With r2SCAN on r2SCAN+rVV10 geometries, we obtain for a surface Ir atom (bonded to 9 Ir, and to S of the adsorbate; 0.1 Å above the adsorbate-free surface's top heavy atom) beside reacted H2S (split into S (on Ir) and 2 × H (on Ir)) on clean Ir(111) (coverage 0.98 per nm²) (remark: other products may be lower) an initial-state Bader charge of Ir (no core hole) of 0.01 e and a q_Bader(Ir) with the core hole (hole charge included) of -0.15 e.